Simulation summary

Calculations on the 36 In atoms in amorphous InGaZnO_x (In/Ga/Zn molar ratio 3/1/2) (defect-free, melt-quenched sample 3) with HSE06 on r2SCAN geometries (remark: such values missed their lab check, which had only other elements; a learned potential made the glass) yield a mean absolute ¹¹⁵In NQCC (C_Q) over all In nuclei of 207 MHz, a mean absolute value of C_Q (e²qQ/h) for ¹¹⁵In in the 17 InO5 polyhedra of 221 MHz and a mean absolute value of C_Q (e²qQ/h) for ¹¹⁵In in the 18 InO6 polyhedra of 199 MHz.
With r²SCAN, we obtain for the 32 In atoms in amorphous InGaZnO_x (In/Ga/Zn molar ratio 4/2/3) (defect-free, melt-quenched sample 5) (remark: such values missed their lab check, which had only other elements; a learned potential made the glass) a mean absolute ¹¹⁵In NQCC (C_Q) over all In nuclei of 199 MHz, a mean absolute value of C_Q (e²qQ/h) for ¹¹⁵In in the 15 InO5 polyhedra of 210 MHz and a mean absolute value of C_Q (e²qQ/h) for ¹¹⁵In in the 16 InO6 polyhedra of 180 MHz.
With r²SCAN, we obtain for the 42 In atoms in amorphous InGaZnO_x (In/Ga/Zn molar ratio 3/1/1) (defect-free, melt-quenched sample 3) (remark: such values missed their lab check, which had only other elements; a learned potential made the glass) a mean absolute ¹¹⁵In NQCC (C_Q) over all In nuclei of 195 MHz, a mean absolute value of C_Q (e²qQ/h) for ¹¹⁵In in the 18 InO5 polyhedra of 213 MHz and a mean absolute value of C_Q (e²qQ/h) for ¹¹⁵In in the 23 InO6 polyhedra of 180 MHz.
With HSE06 on r2SCAN geometries, we obtain for the 40 In atoms in amorphous InGaZnO_x (In/Ga/Zn molar ratio 5/1/3) (defect-free, melt-quenched sample 3) (remark: such values missed their lab check, which had only other elements; a learned potential made the glass) a mean absolute ¹¹⁵In NQCC (C_Q) over all In nuclei of 210 MHz, a mean absolute value of C_Q (e²qQ/h) for ¹¹⁵In in the 21 InO5 polyhedra of 212 MHz and a mean absolute value of C_Q (e²qQ/h) for ¹¹⁵In in the 18 InO6 polyhedra of 203 MHz.
With r²SCAN, we obtain for the 72 In atoms in amorphous In2O3 (defect-free, quenched sample 2) (remark: such values missed their lab check, which had only other elements; a learned potential made the glass) a mean absolute ¹¹⁵In NQCC (C_Q) over all In nuclei of 199 MHz, a mean absolute value of C_Q (e²qQ/h) for ¹¹⁵In in the 41 InO5 polyhedra of 209 MHz and a mean absolute value of C_Q (e²qQ/h) for ¹¹⁵In in the 28 InO6 polyhedra of 184 MHz.
With HSE06 on r2SCAN geometries, we obtain for the 24 In atoms in amorphous In-Zn-O with In:Zn = 1:2 (defect-free, melt-quenched sample 2) (remark: such values missed their lab check, which had only other elements; a learned potential made the glass) a mean absolute ¹¹⁵In NQCC (C_Q) over all In nuclei of 187 MHz, a mean absolute value of C_Q (e²qQ/h) for ¹¹⁵In in the 10 InO5 polyhedra of 185 MHz and a mean absolute value of C_Q (e²qQ/h) for ¹¹⁵In in the 12 InO6 polyhedra of 182 MHz.
Calculations on amorphous In-Ga-O with In:Ga = 1:1 (defect-free) with LAK on r2SCAN geometries (remark: such values missed their lab check, which had only other elements; a learned potential made the glass) yield a ¹¹⁵In NMR quadrupolar coupling C_Q (mean absolute value, averaged over 4 melt-quench models) of 213 MHz, a mean absolute C_Q(¹¹⁵In), min. of 4 quenched samples of 210 MHz, an average absolute indium-115 quadrupole coupling constant C_Q (largest of 4 quenched samples) of 217 MHz and a scatter (1σ) of the mean size of the quadrupole coupling C_Q of ¹¹⁵In (over 4 quenched samples) of 3 MHz.